cubic SnMgLi2 (F-43m, no. 216) by DFT (LDA) → volume 18 Å³ per atom
hexagonal AlPd2Nb (P6_3/mmc, no. 194) by DFT (r2SCAN) → density 8.573 g/cm³, mean distance to the nearest neighbour 2.606 Å, lattice constant a 4.248 Å, lattice constant c 8.246 Å, mean distance from the Nb site to its 8 nearest neighbours 2.794 Å
tetragonal PtVNb2 (P4_2/mmc, no. 131), AFM stacking of FM (001) layers by DFT (PBEsol) → density of states within about 0.4 eV of the Fermi level 1.101 states/eV per atom, largest spin moment on one atom 0.669 μB, energy relative to the ferromagnetic start -11.23 meV per V atom
tetragonal CdBa2N2 (I4/mmm, no. 139) by optB88-vdW (remark: doubtful: it includes the strain energy of another functional's geometry) → formation energy -0.5 eV per atom
monoclinic InV2O6 (C2/m, no. 12), biaxially strained by +2.25% in the (001) plane by DFT (r2SCAN) → longest distance from In to its first shell of neighbours 2.245 Å, strain normal to the (001) plane -2.054 %
tetragonal Al4Cr3 (I4/mmm, no. 139) by SCAN+rVV10 → density of states within about 0.2 eV of the Fermi level 0.336 states/eV per atom, spin polarisation near the Fermi level -23.28 %, largest spin moment on one atom 2.203 μB
tetragonal SnMnNa2S4 (I-4, no. 82) by DFT (r2SCAN) → volume 25 Å³ per atom
cubic ZrHfPb2O6 (Fm-3m, no. 225), in the Pb2HfTiO6 lattice by AM05 → hole mass (harmonic mean over directions) 0.427 m_e